First-principles data

At the revPBE level, a (112̄0)-oriented CuPt-ordered GaP₀.₅As₀.₅ surface (R3m) (5.9 Å thick) shows an electron affinity χ of 4.62 eV.

At the HSE06@PBE level, bromine incorporated on the selenium sublattice in GeSiS₂Se₂ (P1) (substitution level 1/12) (remark: doubtful) shows a calculated width of the largest electronic gap close to EF of 0.898 eV.

At the DFT-LDA level, Rb₂PdHgI₆ (I4/mmm) shows an effective mass of electrons of 0.40 m0.

According to DFT (PBEsol), bismuth incorporated on the tin sublattice in SnGe₄Si (P1) (substitution level 1/6) (remark: doubtful) has a substitution energy of 0.74 eV.

At the r²SCAN+rVV10 level, SnSb₂Te₄ (R3̄m) shows an effective mass of electrons of 0.10 m0.

According to PET-MAD-S 1.6+D3(BJ) (machine-learned potential), In₉AlGa₂Te₃Se₉ (P31m) has an atomic volume of 29.4 Å³/atom.

According to HSEsol, a neutral aluminum vacancy (site 1 of 2) in In₂GaAl₃P₆ (Cm) (36 atoms per supercell) (remark: doubtful: the moment doesn't fit the electron count, so bands are partly filled on this k-mesh) has a calculated width of the largest electronic gap close to EF of 1.205 eV, a calculated E_gap (HOMO-LUMO) of 0.000 eV, a M_tot per cell of 1.5 μB and a largest atomic spin magnetic moment of 0.331 μB.

At the rev-vdW-DF2 level, tin incorporated on the gallium sublattice (site 2 of 4) in ordered Ga₀.₅Al₀.₅N (R3m) (x_Sn = 8.33%) shows a calculated width of the largest electronic gap close to EF of 1.969 eV and a calculated E_gap (HOMO-LUMO) of 0.000 eV.